| Formula | System | Theory | Result |
|---|---|---|---|
| Cu(C3H2O4)(OH)²⁻ ion in water solution | T-shaped, singlet, ligand bound by 2 carboxyl O; ligand, in any protonation state: malonate | B3LYP-D4/C-PCM with no outer waters | min. Cu–O bond length (ligand carboxyl O) 1.909 Å; greatest interatomic distance between copper and a carboxyl oxygen bonded to it 2.553 Å; length of the Cu–O(H) bond 1.866 Å |
| [Cu(C2O4)(OH)(H2O)2]- (solvent: water) | square pyramidal, doublet, ligand bound by 2 carboxyl O; ligand, in any protonation state: oxalate | B3LYP-D4/C-PCM with no outer waters | min. Cu–O bond length (ligand carboxyl O) 1.975 Å; greatest interatomic distance between copper and a carboxyl oxygen bonded to it 2.016 Å; length of the Cu–O(H) bond 1.895 Å; min. Cu–water bond length 2.083 Å; longest Cu–water bond distance 2.373 Å |